HSE06 with spin–orbit coupling gives SiGe (Ge content 90.625%)/ZnSTe (Te content 56.25%), coherently strained to (110)-oriented GaAs (remark: this method failed a lab check: barrier for electrons) an electron barrier from the first layer into the second of 0.372 eV.
HSE06 with spin–orbit coupling gives In0.25Ga0.75N/Al0.5625Ga0.4375N on GaN(0001) an electron barrier from the first layer into the second of 1.32 eV, a calculated first layer's gap of 2.30 eV and a calculated second layer's gap of 4.22 eV.